formula & symmetry & case & functional & density of states within about 0.2 eV of the Fermi level [states/eV per atom] \\
\hline
hcp rhenium(11-20) surface & P6_3/mmc & 9.7-Å-thick slab & LDA & 0.716 \\
TiPdSi2 & Pmn2_1 & - & PW91 & 0.411 \\